According to GGA-PBEsol, B2 Hf1 O6 Pb1 (space group R3̄) has an ε(0) of 20.6.
At the HSE level, ordered Rb₀.₅Li₀.₅HBrCl (space group C2) (+2.4% uniaxial strain along [010]) shows a first-shell Li bond distance (max.) of 2.512 Å.
According to rev-vdW-DF2, Al1 In2 Se2 Te1 (space group Cm) (-2% biaxial strain in the (001) plane) has a harmonic average of the effective mass of holes over crystal directions of 0.239 mₑ, an E_strain of 6.048 meV atom⁻¹ and a mean in-plane normal stress in the tension-positive convention of -1.632 GPa.
At the PET-OMat-S (machine-learned potential) level, NiPd3Au2Sn8 (space group Pm) shows a minimum optical phonon frequency ω_min at the Γ point (imaginary modes negative) of 38.80 cm⁻¹.
According to rVV10, NaLa2O3H (space group Immm) (remark: doubtful: it includes the strain energy of another functional's geometry) has an E_f of -2.49 eV per atom.
According to GGA-PBEsol, Ag2 Cu2 Ir3 (space group I4mm) has a N(E) within ~0.2 eV of E_F of 0.717 states/eV per atom.
According to r²SCAN, lutetium sulfide (Lu₂S₃) (space group Pnma) (-2% uniaxial strain along [001]) has an electron effective mass m* of 0.43 mₑ.
According to HSE, Ca1 Nb2 O8 Zr1 (space group I4̄m2) (+4.5% shear strain between [110] and [001]) has an average nearest-neighbor distance of 1.894 Å, a minimum distance from Zr to its nearest neighbors of 2.157 Å and a first-shell Zr bond distance (max.) of 2.506 Å.
According to MACE-MPA-0 (machine-learned potential), Ni2 Pd9 Se1 (space group P4/mmm) has a compression modulus of 144 GPa.
At the GGA-PBEsol level, Cu1 Ge2 Zr1 (space group P4/nmm) shows a N(E) within ~0.2 eV of E_F of 0.422 states/eV per atom.
According to SG4, Cu2STe (space group R3m) has a N(E) within ~0.4 eV of E_F of 0.734 states/eV per atom.
According to HSE, MgAg2Mn2O6 (space group R-3) has a calculated energy gap of 2.65 eV.
At the GGA-PBEsol level, Ag3 Hf1 Na1 Te4 (space group P4̄3m) shows an E_f of -0.44 eV per atom.
At the rMS-RPBEl level, Ti6RuBi (space group Pm-3) (at 6 GPa) shows a calculated energy gap of 0.00 eV.
At the HSE level, CrFCl2 (space group Immm) (+2% biaxial strain in the (001) plane) shows a harmonic average of the effective mass of holes over crystal directions of 1.862 mₑ and a largest single-site spin moment (m_max) of 2.937 Bohr magnetons.
According to r2SCAN+D3(BJ), Mo4ReS6Te4 (space group R3m) (at 1 GPa) has a N(E) within ~0.4 eV of E_F of 0.268 states/eV per atom.